First-principles data

We ran LDA on Ta4AlGe in P4/mcc and found that its electronic DOS in a window of about ±0.4 eV centered on the Fermi energy is 0.622 states/eV per atom. We ran r²SCAN+SOC on Ta3MoN4 in P2/m and found that its electronic DOS in a window of about ±0.4 eV centered on the Fermi energy is 0.338 states/eV per atom.